Calculated properties

At the WC level, dhcp cobalt in P63/mmc (non-spin-polarized) shows a density of states within about 0.4 eV of the Fermi level of 2.267 states/eV per atom.
According to hybrid DFT (HSE06), indium arsenide (InAs) in Cmcm has a density of states within about 0.4 eV of the Fermi level of 0.302 states/eV per atom.
At the DFT (r2SCAN) level, NbMoSe4 in P-3m1 shows a density of states within about 0.4 eV of the Fermi level of 0.380 states/eV per atom.
At the v2-sregTM level, MnPt3 in P4/mmm (+2.4% biaxial strain parallel to (001), zero out-of-plane strain) shows a density of states within about 0.4 eV of the Fermi level of 0.906 states/eV per atom and a largest spin moment on one atom of 3.592 μB. Experiment gives unstrained MnPt3 (Cu3Au type, Pm-3m) an ordered moment of 3.64 μB (for Mn, ordered state).
At the PBEsol+SOC level, NpSi in P21/m shows a density of states within about 0.4 eV of the Fermi level of 2.113 states/eV per atom, a largest spin moment on one atom of 2.642 μB and a largest orbital moment on one atom, in size of 1.693 μB.
At the DFT (r2SCAN) level, VCo3 in P63/mmc (ε_biax = -3% in the (0001) plane) (remark: doubtful: the average over energy may be far from the value at the Fermi level itself, and can even change the other way) shows a density of states within about 0.4 eV of the Fermi level of 0.777 states/eV per atom.
According to OFR2, gamma-Cu9In4 (at 2.5 GPa) has a density of states within about 0.4 eV of the Fermi level of 0.188 states/eV per atom.
At the DFT (LDA) level, Cu8Ag3 in C2/m shows a density of states within about 0.4 eV of the Fermi level of 0.284 states/eV per atom.